Ti6Al2O [Fm-3m] was studied in SevenNet-0 (machine-learned potential), where its isotropic shear modulus μ (Hill approximation) equals 33.26 GPa, its modulus of elasticity (Hill average) equals 93.10 GPa, its elastic stiffness constant C11 equals 183.8 GPa, its elastic stiffness constant C12 equals 140.1 GPa, its elastic stiffness constant C44 equals 44.11 GPa and its ν (Hill average) equals 0.400.
ZrNbGa [I4/mmm] was studied in PET-OMAD-S (machine-learned potential), where its isotropic shear modulus μ (Hill approximation) equals 38.56 GPa, its modulus of elasticity (Hill average) equals 104.7 GPa, its elastic stiffness constant C11 equals 143.1 GPa, its elastic stiffness constant C12 equals 130.9 GPa, its elastic stiffness constant C13 equals 80.57 GPa and its elastic stiffness constant C33 equals 233.4 GPa.
Within r²SCAN, ordered In0.625Ga0.375As [C2/m] is found to have an isotropic shear modulus μ (Hill approximation) of 32.15 GPa, a modulus of elasticity (Hill average) of 84.31 GPa, a ν (Hill average) of 0.311, a longitudinal sound speed in the polycrystalline material of 4.184 km s⁻¹, a vt (polycrystal) of 2.191 km s⁻¹ and an elastic-constant Debye temperature TD of 262.7 K.
Within SevenNet-l3i5 (machine-learned potential), Co3Fe [Pmmn] is found to have an isotropic shear modulus μ (Hill approximation) of 82.79 GPa, a modulus of elasticity (Hill average) of 214.3 GPa, a ν (Hill average) of 0.294, a longitudinal sound speed in the polycrystalline material of 5.576 km s⁻¹, a vt (polycrystal) of 3.010 km s⁻¹ and an elastic-constant Debye temperature TD of 455.8 K.
Within SevenNet-0 (machine-learned potential), NbO [P4/nmm] (remark: doubtful: the cell is unstable against strain in DFT) is found to have an isotropic shear modulus μ (Hill approximation) of 44.66 GPa, a modulus of elasticity (Hill average) of 125.1 GPa, an elastic stiffness constant C11 of 300.8 GPa, an elastic stiffness constant C12 of 238.3 GPa, an elastic stiffness constant C13 of 144.3 GPa and an elastic stiffness constant C33 of 262.1 GPa.
Within SevenNet-l3i5 (machine-learned potential), Mg2AlVO6 [R3] is found to have an isotropic shear modulus μ (Hill approximation) of 71.34 GPa, a modulus of elasticity (Hill average) of 185.3 GPa, an elastic stiffness constant C11 of 283.1 GPa, an elastic stiffness constant C12 of 124.4 GPa, an elastic stiffness constant C13 of 83.61 GPa and an elastic stiffness constant C33 of 244.5 GPa.
Pb4SSe2Te [P4/mmm] was studied in SG4, where its isotropic shear modulus μ (Hill approximation) equals 27.61 GPa, its modulus of elasticity (Hill average) equals 70.38 GPa, its elastic stiffness constant C11 equals 87.99 GPa, its elastic stiffness constant C12 equals 59.32 GPa, its elastic stiffness constant C13 equals 9.61 GPa and its elastic stiffness constant C33 equals 135.4 GPa.
Within PET-MAD-S 1.6 (machine-learned potential), TaTcIrAl [P-43m] is found to have an isotropic shear modulus μ (Hill approximation) of 118.4 GPa, a modulus of elasticity (Hill average) of 300.2 GPa, a largest normal-mode wavenumber at the simulation cell's Brillouin-zone center of 337.5 1/cm, a relative energy vs. F-43m ordering of 20.12 meV per atom, a ν (Hill average) of 0.267 and a longitudinal sound speed in the polycrystalline material of 5.183 km s⁻¹.
AlSF [P-1] was studied in optPBE-vdW, where its isotropic shear modulus μ (Hill approximation) equals 15.39 GPa, its modulus of elasticity (Hill average) equals 38.86 GPa and its ν (Hill average) equals 0.263.
Ru7Ir3 [P-6m2] was studied in PET-OMat-S (machine-learned potential), where its isotropic shear modulus μ (Hill approximation) equals 170.3 GPa, its modulus of elasticity (Hill average) equals 432.6 GPa, its elastic stiffness constant C11 equals 557.1 GPa, its elastic stiffness constant C12 equals 191.0 GPa, its elastic stiffness constant C13 equals 176.3 GPa and its elastic stiffness constant C33 equals 621.0 GPa.
Within GGA-PBEsol, CdZrN2 [I4_1/amd] (in the MgZrN2 lattice) is found to have an isotropic shear modulus μ (Hill approximation) of 113.3 GPa, a modulus of elasticity (Hill average) of 303.4 GPa, an elastic stiffness constant C11 of 550.2 GPa, an elastic stiffness constant C12 of 213.1 GPa and an elastic stiffness constant C13 of 215.8 GPa.
UAgSb2 [P4/nmm] was studied in PET-OMat-S (machine-learned potential), where its isotropic shear modulus μ (Hill approximation) equals 36.82 GPa, its modulus of elasticity (Hill average) equals 93.88 GPa, its elastic stiffness constant C11 equals 112.7 GPa, its elastic stiffness constant C12 equals 66.04 GPa, its elastic stiffness constant C13 equals 48.19 GPa and its elastic stiffness constant C33 equals 87.23 GPa.
Pb3Te4 [C2/m] was studied in GGA-PBEsol, where its isotropic shear modulus μ (Hill approximation) equals 15.03 GPa, its modulus of elasticity (Hill average) equals 38.49 GPa, its ν (Hill average) equals 0.281, its longitudinal sound speed in the polycrystalline material equals 2.507 km s⁻¹, its vt (polycrystal) equals 1.384 km s⁻¹ and its elastic-constant Debye temperature TD equals 141.4 K.
Within MACE-MPA-0 (machine-learned potential), VMoAlGe3 [Cm] is found to have an isotropic shear modulus μ (Hill approximation) of 101.3 GPa, a modulus of elasticity (Hill average) of 246.1 GPa, a ν (Hill average) of 0.214, a longitudinal sound speed in the polycrystalline material of 6.232 km s⁻¹, a vt (polycrystal) of 3.758 km s⁻¹ and an elastic-constant Debye temperature TD of 500.4 K.
Within PET-OMAD-S (machine-learned potential), Tl2PBi [I-42d] is found to have an isotropic shear modulus μ (Hill approximation) of 13.37 GPa, a modulus of elasticity (Hill average) of 35.93 GPa, an elastic stiffness constant C11 of 49.53 GPa, an elastic stiffness constant C12 of 33.93 GPa, an elastic stiffness constant C13 of 32.49 GPa and an elastic stiffness constant C33 of 48.45 GPa.
Within PET-OMat-S (machine-learned potential), Y3Ru2Al [P4/mmm] (in the Y3Ru2In lattice) is found to have an isotropic shear modulus μ (Hill approximation) of 33.09 GPa, a modulus of elasticity (Hill average) of 85.68 GPa, an elastic stiffness constant C11 of 135.9 GPa, an elastic stiffness constant C12 of 47.37 GPa, an elastic stiffness constant C13 of 45.97 GPa and an elastic stiffness constant C33 of 88.91 GPa.